Calculations on the (110) surface of TbPtSb (space group F-43m) (4.6 Å film) with PET-OMat-S (machine-learned potential) yield a specific surface energy of 1.04 J/m2.
Calculations on trigonal Pt7Pd2 (space group P-31m, #162) with r2SCAN+rVV10 yield a volume per atom of 15.0 Å3/atom.
With MS-B86bl, we obtain for a substitutional vanadium impurity in lonsdaleite silicon (substituted fraction x = 1/36) (remark: doubtful: the moment doesn't fit the electron count, so bands are partly filled on this k-mesh) a total magnetic moment per cell of 1.148 μ_B and a largest on-site spin moment of 1.280 μ_B.
Calculations on Cd on the Ga site (Cd_Ga) (site 2 of 3) in orthorhombic Ca2PtPd3Ga4 (space group C222, #21) (substituted fraction x = 1/12) with optB88-vdW yield a density of states within about 0.4 eV of the Fermi energy of 0.440 states/eV per atom.
Calculations on the (110) surface of Ti3GeC (space group Cmcm) (12.1 Å film) with HSEsol yield a computed band gap of 0.00 eV.
Calculations on the (100) facet of monoclinic Cd3Zn2S5 (space group C2, #5) (slab thickness = 4.5 Å) with r2SCAN yield an electron affinity of 3.99 eV.
Calculations on a neutral Se monovacancy (V_Se) (site 2 of 2) in triclinic AgSe2O5 (space group P-1, #2) (32 atoms per supercell) with HSE06+D3(BJ) yield a total magnetic moment per cell of 0.000 μ_B and a largest on-site spin moment of 0.567 μ_B.
Calculations on cubic TiIrCoSi (space group F-43m, #216) with r2SCAN (remark: not the ground state) yield a magnetic moment per atom of 0.50 μB/atom.
With r2SCAN, we obtain for monoclinic Ti3InN (space group C2/m, #12) a density of states within about 0.2 eV of the Fermi energy of 0.616 states/eV per atom.
Calculations on the (11-20) facet of hexagonal Rh2Zn4GeSi (space group P-6m2, #187) (slab thickness = 10.2 Å) with HSE06 (remark: doubtful: the cells may differ in a second way, such as a distortion that only some of them made, so their differences needn't come from the stated change) yield a density of states within about 0.2 eV of the Fermi energy of 0.253 states/eV per atom.
With HSE06, we obtain for monoclinic SnSi2N4 (space group P2_1/m, #11) a computed band gap of 3.67 eV.
Calculations on the (100) facet of tetragonal Ti5Au2Al (space group I4/mmm, #139) (slab thickness = 10.0 Å) with PBEsol yield a workfunction of 4.09 eV.